First-principles data

| Compound | Space group | Case | Method | Remark | Energy of formation [eV] |
|---|---|---|---|---|---|
| Sc₃Ag₄Ge₂ | P31m, No. 157 | point defect V(Ag) (q = 0) (12-fold site), 27-atom cell, μi = μi(pure element) | PET-MAD-S 1.6 (machine-learned potential) | - | 0.25 |
| Nb₂IrRh | P4/mmm, No. 123 | point defect Rh(Ir) (q = 0), 32-atom cell, μi = μi(pure element) | r²SCAN+D3(BJ)+SOC | doubtful: it includes the strain energy of another functional's geometry | 0.29 |
| Ga₂Al₂As₃Sb | Cmm2, No. 35 | point defect V(As) (q = 0) (site 1 of 2), 32-atom cell, μi = μi(pure element) | DFT (LDA) | doubtful: it includes the strain energy of another functional's geometry | 3.41 |
| Sc₃GaN | Pm-3m, No. 221 | point defect V(N) (q = 0), 35-atom cell, μi = μi(pure element) | r²SCAN+SOC | doubtful: it includes the strain energy of another functional's geometry | 5.46 |
| La₃SeS₂ | P-3m1, No. 164 | point defect Laᵢ (q = 0), 24-atom cell, μi = μi(pure element) | DFT-PBEsol | - | 4.83 |
| La2Ir4GaAs3 | P-4m2 | neutral Ir vacancy (site 3 of 3), 30-atom cell, from the pure elements | PET-MAD-S 1.6 (machine-learned potential) | - | 0.70 |
| Ag2CuSnSe4 | I-42m | neutral Cu-on-Ag antisite, 32-atom cell, from the pure elements | DFT (LDA) | doubtful: it includes the strain energy of another functional's geometry | -0.04 |
| B₃NPAs | Cm, No. 8 | point defect B(As) (q = 0), 24-atom cell, μi = μi(pure element) | OFR2 | doubtful: it includes the strain energy of another functional's geometry | 0.19 |